DFT results

SevenNet-0 (machine-learned potential) run on Co2NiCu [R3m] finished: E_form = 0.1 eV/atom
PBEsol run on cubic scandium sesquioxide [Ia-3, No. 206] finished: E_form = -3.6 eV/atom [experimental value: formation enthalpy -1906.7 kJ/mol (298 K)]